Relaxed structures from a DFT study of the aqueous cleavage of the Si-C bond of SiF3-CH2Si(OH)3 (a cluster model of SiC or SiCO) by water; 3 further explicit waters

They can include metastable forms and fragments. Learned potentials proposed many of the starting structures.

The reactants' complex (1 C, 3 F, 13 H, 7 O and 2 Si atoms, singlet), relaxed in B3LYP-D4 in a continuum of water:
26
pbc="F F F"
O 2.397 -1.192 -0.101
Si 1.112 -0.291 0.338
O -0.232 -1.244 0.341
O 1.463 0.286 1.824
C 0.862 1.097 -0.901
Si -0.686 2.034 -0.887
F -1.958 1.16 -1.303
F -0.693 3.273 -1.897
F -1.047 2.664 0.538
O -0.623 1.351 3.234
O -2.286 -0.331 1.782
O 2.029 -2.353 -2.511
O -0.709 -2.278 -2.188
H 2.353 -1.622 -0.998
H -1.033 -0.96 0.868
H 0.748 0.702 2.364
H 1.695 1.816 -0.797
H 0.946 0.656 -1.911
H -0.778 2.287 3.029
H 2.305 -1.784 -3.246
H -2.704 -1 2.345
H -1.81 0.269 2.401
H -0.569 1.305 4.202
H 1.04 -2.341 -2.532
H -0.666 -1.906 -1.277
H -1.155 -1.597 -2.715

The products' complex (1 C, 3 F, 13 H, 7 O and 2 Si atoms, singlet), relaxed in B3LYP-D4 in a continuum of water:
26
pbc="F F F"
O 1.746 -0.818 1.386
Si 1.862 0.78 0.893
O 0.396 1.419 1.235
O 2.983 1.563 1.801
C 2.369 0.894 -0.871
Si -1.85 0.204 -1.781
F -3.483 0.186 -1.707
F -1.819 0.613 -0.101
F -1.903 -0.244 -3.419
O -0.456 -2.133 0.922
O -1.067 1.63 -2.099
O -1.041 -1.218 -1.386
O -2.383 -0.956 2.13
H 2.525 -1.389 1.29
H -0.398 1.127 0.739
H 2.882 1.593 2.765
H 3.358 0.431 -1.022
H 1.642 0.37 -1.511
H 0.412 -1.669 1.159
H -0.874 1.776 -3.036
H -1.189 -1.728 1.517
H 2.424 1.945 -1.196
H -0.687 -1.808 -0.026
H -0.857 -1.809 -2.131
H -2.17 -0.526 2.975
H -2.42 -0.233 1.473

An intermediate (1 C, 3 F, 13 H, 7 O and 2 Si atoms, singlet), relaxed in B3LYP-D4 in a continuum of water:
26
pbc="F F F"
O -1.593 0.676 -1.114
Si -1.741 0.236 0.486
O -3.289 0.516 0.98
O -1.499 -1.381 0.486
C -0.632 1.196 1.604
Si 1.094 1.627 1.023
F 2.047 2.497 2.042
F 1.778 0.174 1.703
F 0.58 3.087 0.272
O 1.755 -1.205 -1.452
O 1.077 -2.241 0.828
O -0.327 -0.949 -2.888
O 1.783 1.145 -0.454
H -1.687 1.609 -1.359
H -4.013 0.07 0.514
H -0.596 -1.756 0.605
H -1.161 2.142 1.813
H -0.578 0.635 2.552
H 0.916 -1.18 -2.062
H 1.529 -1.776 -0.649
H 1.428 -1.482 1.347
H 1.383 -3.056 1.257
H -0.852 -1.757 -2.999
H -0.866 -0.358 -2.304
H 1.635 1.785 -1.168
H 1.829 -0.254 -1.062

An intermediate (1 C, 3 F, 13 H, 7 O and 2 Si atoms, singlet), relaxed in B3LYP-D4 in a continuum of water:
26
pbc="F F F"
O -2.005 1.083 -1.049
Si -1.843 0.134 0.308
O -3.306 0.018 1.061
O -1.361 -1.287 -0.337
C -0.674 0.832 1.56
Si 1.065 1.177 0.993
F 0.676 2.637 0.227
F 1.711 -0.297 1.595
F 2.126 1.977 1.955
O 2.244 -1.778 -1.131
O 0.613 -2.678 0.891
O 0.264 1.378 -2.616
O 1.594 0.626 -0.584
H -2.475 1.926 -0.955
H -4.053 -0.354 0.568
H -0.721 -1.862 0.15
H -1.125 1.78 1.901
H -0.668 0.14 2.418
H 1.943 -1.988 -2.03
H 1.694 -2.333 -0.532
H 1.01 -1.97 1.437
H 0.526 -3.457 1.461
H -0.63 1.339 -2.199
H 1.138 1.012 -1.427
H 0.384 2.3 -2.891
H 1.872 -0.353 -0.772

The products' complex (1 C, 3 F, 13 H, 7 O and 2 Si atoms, singlet), relaxed in B3LYP-D4 in a continuum of water:
26
pbc="F F F"
O -1.561 0.49 -0.104
Si -1.772 -1.068 -0.584
O -3.402 -1.253 -0.451
O -1.002 -2.117 0.452
C -1.07 -1.405 -2.252
Si 2.097 2.049 0.13
F 1.987 3.126 1.343
F 2.63 3.234 -0.925
F 3.466 1.195 -0.081
O 1.721 -1.706 0.667
O 0.752 1.689 -0.773
O 1.623 0.778 1.347
O -0.705 0.969 2.477
H -0.715 0.934 -0.371
H -3.781 -2.135 -0.58
H -1.308 -2.169 1.372
H -1.514 -0.734 -3.004
H -1.263 -2.446 -2.555
H 0.772 -1.954 0.56
H 0.643 2.216 -1.58
H -0.933 1.85 2.813
H 0.02 -1.245 -2.247
H 2.122 -1.843 -0.206
H 1.688 -0.2 1.058
H -1.235 0.851 1.656
H 0.739 0.894 1.836
